{"compound": "Al2K2Sb2O7", "space_group": "R-3m, no. 166", "method": "DFT-r2SCAN", "dS/dΩ of the strongest Raman line with ω > 50 cm⁻¹ [10⁻⁹ per cm and steradian]": 64.4, "total Raman scattering efficiency above 50 cm⁻¹ (excluding LO modes) [10⁻⁹ per cm and steradian]": 271.0, "integrated intensity of the strongest Raman mode normalized to the total spectral area [%]": 24}